First-principles data

When RbIr3O6 [C2/m, no. 12] is calculated with DFT (r2SCAN), the density of states within about 0.2 eV of the Fermi level is 0.717 states/eV per atom.

We ran MACE-MPA-0 (machine-learned potential) on MgMn2SSe2 [Imm2] (remark: not the ground state) and found that its bulk modulus is 45 GPa.

We ran MGGAC on BiCrBr6 [C2] and found that its mean electron mass is 2.04 electron masses.

When GaAl4As4Sb [I-4m2] is calculated with DFT (r2SCAN), the elastic constant C13 is 51.17 GPa, the elastic constant C33 is 108.6 GPa, the elastic constant C44 is 53.21 GPa, the Poisson's ratio (Hill average) is 0.252, the Vickers hardness (empirical estimate) is 6.330 GPa and the longitudinal speed of sound in a polycrystal is 5.532 km/s.